DFT results

* tetragonal AlInCu2Te4 (I-4, no. 82), Fe_Cu, site 2c at 0 0.5 0.25, in the growth that favours it most: r2SCAN+rVV10 with HSE06 band edges defect formation energy E^f for a mid-gap Fermi level 0.73 eV
* monoclinic Ga2Ag2Te3Se (C2, no. 5): r2SCAN+rVV10 with HSE06 band edges p-type doping limit above the VBM -0.21 eV, n-type Fermi-level limit below the conduction band edge 0.49 eV
* Cu2SiTe3 (Cc): r2SCAN+rVV10 E above hull 21 meV per atom, cohesive energy (E_coh) 3.52 eV atom⁻¹, calculated density 5.82 g/cm3, formation energy with SOC -0.082 eV atom⁻¹; vs measured: Cu2SiTe3 (cubic, F-43m): density = 5.69 g/cm³ (calculated from X-ray cell)
* orthorhombic Zr3AsN(100) surface (Cmcm, no. 63), Zr3AsN termination above Zr3AsN: r²SCAN outward displacement of the outermost N atoms relative to the slab centre -0.32 Å, outward displacement of the outermost Zr atoms relative to the slab centre -0.11 Å, outward displacement of the outermost As atoms relative to the slab centre 0.17 Å
* C15 Ir2Y (Fd-3m, no. 227): r²SCAN shortest Ir–Ir bond length 2.67 Å, closest Y–Ir contact distance 3.13 Å
* trigonal HoLi3Sb2 (P-3m1, no. 164), Te_Sb, in the growth that favours it most: r2SCAN with HSE06 band edges defect formation energy of the +1 charge state for E_F at the valence band edge 0.19 eV, defect formation energy of the 0 charge state for E_F at the valence band edge 0.32 eV
* monoclinic VTaO4(11-1) surface (P2_1/c, no. 14), O termination above TaVO2, from the bulk band edges: r2SCAN+U ionisation energy 6.13 eV
* Hf3ZnN (Cmcm), (001) surface, ending in HfZn over Hf: r²SCAN vacuum work function 3.92 eV
* Pb0.905Ba0.095TiO3 (P4mm, no. 99), random substitutional alloy: r²SCAN mean first-shell distance R for Ba–O pairs 2.76 Å, mean first-shell distance R for Pb–O pairs 2.65 Å
* cadmoselite (CdSe), Ti_Cd: r2SCAN+rVV10 with HSE06 band edges unpaired-spin count for q = +2 0.00, unpaired-spin count for q = +1 1, unpaired-spin count for q = 0 2
* hexagonal BaZnCO3F2 (P6_3/m, no. 176), Cl_O: r2SCAN with HSE06 band edges (remark: further charges may be stable) E_ZPL (hole capture, initial charge -1) 4.52 eV, lattice reorganization energy λ (h⁺ capture, initial q = -1) 2.10 eV, mean phonon energy ħω for hole capture at q = -1 62 meV, classical activation barrier to radiationless hole capture at a centre of charge -1 0.70 eV, vertical emission energy for radiative hole capture by the -1 state 2.42 eV, luminescence band width at 300 K for capture of a hole by the defect with charge -1 0.93 eV
* LaSiBO5 stillwellite(10-10) surface (P3_1, no. 144), O (out of LaSiO) termination above O, LaSi and O and, on the other side, O termination above O, LaSi (out of LaSiO) and O: r²SCAN averaged surface energy E_surf 1.07 J/m², height of occupied surface states above the valence-band maximum (VBM) 0.70 eV, depth of empty surface states below the conduction band minimum 0.33 eV, isotropic part of the mean tensile surface stress 1.9 N/m
* Ti(CO3)2 (P21/c), (001) surface, ending in half a plane of O over Ti, from the bulk band edges: r²SCAN E_vac − E_CBM 6.68 eV
* tetragonal SnBaSb2(101) surface (I4/mcm, no. 140), Sb termination above BaSn: r2SCAN+rVV10 surface energy per unit area 0.62 J/m²
* rhombohedral CuGeAsS (R3m, no. 160), O_As, in the growth that favours it most: r2SCAN with HSE06 band edges defect formation energy of the -1 charge state for E_F at the valence band edge 2.42 eV
* orthorhombic In2PdSr (Cmcm, no. 63), v_In[0], In-rich: r²SCAN formation enthalpy 1.52 eV
* cubic ZnCd7Te8(210) surface (F-43m, no. 216), Te (out of 3 Te) termination above Te, from the bulk band edges: HSE E_vac − E_CBM 4.52 eV
* anorthite (Al2CaSi2O8) (P-1, no. 2), Nd_Ca, site 2i at 0.19 0.08 0.08, in the growth that favours it most: r2SCAN with HSE06 band edges (remark: further charges may be stable) defect formation energy E^f for a mid-gap Fermi level -0.71 eV
* triclinic Sb2S6O21(012) surface (P-1, no. 2), O (out of SbSO) termination above SO (out of SO4), 2 O, Sb (out of SbO), a half layer of O, O (out of SbO), SO, S, 3 O (out of SO4), O, 3 O, O, S2O6, SbS (out of SbSO) and SbSO, from the bulk band edges: r2SCAN+rVV10 ionisation energy 8.69 eV
* rhombohedral HfSe2O6 (R3, no. 146): r2SCAN+rVV10 theoretical bandgap 4.16 eV
* orthorhombic Zn2La2O5 (Pnma, no. 62), v_O, site 8d at 0.21 0.52 0.29: HSE (remark: further charges may be stable) transition level (+2/0) above E_v 2.05 eV, transition level (+2/0) below E_c 1.34 eV
* monoclinic Tl2Te3(001) surface (C2/c, no. 15), a half layer of Te termination above Te and Tl, from the bulk band edges: HSE ionisation energy 4.85 eV
* monoclinic HfO2 (P21/c), interstitial F: HSE (remark: the host may rearrange around F_i(0); F_i can rearrange into a lower defect) magnetic moment (q = 0) 1 Bohr magnetons
* cubic Y2O3 (Ia-3), (111) surface, ending in 3 O over 3 O and 3 O, from the bulk band edges: r²SCAN E_vac − E_CBM 1.51 eV; vs measured: Y2O3 (Ia-3): electron affinity = 1.84 eV